DFT results

Q: What does r2SCAN ΔSCF on r2SCAN+rVV10 geometries give for a surface Al atom (bonded to 3 O, and to Cl of the adsorbate; 0.4 Å above the adsorbate-free surface's top heavy atom; one of 3 alike) beside intact adsorbed ZrCl4 on bare α-Al2O3(0001) (coverage 0.73 per nm²) (remark: its lab check passed, but had no case like this)?
A: The Al 2p3/2 BE shift from the substrate signal is 0.40 eV, the Al 2p3/2 CLS in the initial-state approximation, relative to the substrate peak is 0.20 eV and the final-state component of the Al 2p3/2 CLS (referenced to the substrate line) is 0.20 eV.